DFT results

r2SCAN+rVV10 run on Mg1 Na2 Se2 (No. 72) finished: mean electron effective mass = 0.25 electron masses
r2SCAN+U run on Cr1 Ge1 O5 Y1 (No. 55) finished: mean electron effective mass = 1.20 electron masses
r2SCAN+rVV10 run on Cs2Ce2Se5 (Cmce) finished: mean electron effective mass = 33.00 electron masses
r2SCAN run on KNO3 phase IV finished: mean electron effective mass = 6.00 electron masses
r2SCAN+U run on U2NpO6 (P-3m1) finished: mean electron effective mass = 4.70 electron masses
r2SCAN run on Ce1 Hg1 O1 Sb1 (No. 129) finished: mean electron effective mass = 0.52 electron masses
r2SCAN run on Ba2 O6 Sb1 Tl1 (No. 225) finished: mean electron effective mass = 0.12 electron masses
r2SCAN run on Pb3Zn3PoO6(PO4)2 (P321) finished: mean electron effective mass = 22.00 electron masses
r2SCAN run on Na3 S3 Si1 (No. 14) finished: mean electron effective mass = 0.55 electron masses
r2SCAN run on Be4 Mn1 Se5 (No. 82) finished: mean electron effective mass = 1.00 electron masses
r2SCAN run on Ag1 Na5 P2 (No. 194) finished: mean electron effective mass = 0.46 electron masses
r2SCAN+rVV10 run on C7H5F2NO (P21) finished: mean electron effective mass = 4.00 electron masses
r2SCAN+rVV10 run on Li2 Se4 Tl1 V1 (No. 121) finished: mean electron effective mass = 1.70 electron masses
r2SCAN+rVV10 run on Co1 Pa1 Te2 (No. 160) finished: mean electron effective mass = 3.50 electron masses
r2SCAN+rVV10 run on C11H15BO3 (No. 2) finished: mean electron effective mass = 4.00 electron masses
r2SCAN run on Mg1 S4 Y2 (No. 62) finished: mean electron effective mass = 0.71 electron masses
r2SCAN run on SrCaFe2As2F2 (P4mm) finished: mean electron effective mass = 2.40 electron masses
r2SCAN run on M'-EuTaO4 finished: mean electron effective mass = 33.00 electron masses
r2SCAN run on KNaCmNbO5 (P4/nmm) finished: mean electron effective mass = 1.10 electron masses
r2SCAN+rVV10 run on Cs3 Np1 Sc3 Se8 (No. 166) finished: mean electron effective mass = 4.30 electron masses
r2SCAN run on Ag2 Fe1 S4 Sn1 (No. 121) finished: mean electron effective mass = 1.00 electron masses
r2SCAN+U+rVV10 run on CrHP2O7·7H2O (No. 2) finished: mean electron effective mass = 37.00 electron masses
r2SCAN+U run on MnGa4O8 (C2/m) finished: mean electron effective mass = 8.80 electron masses
r2SCAN+U run on LuCoO3 perovskite (Pnma) finished: mean electron effective mass = 1.50 electron masses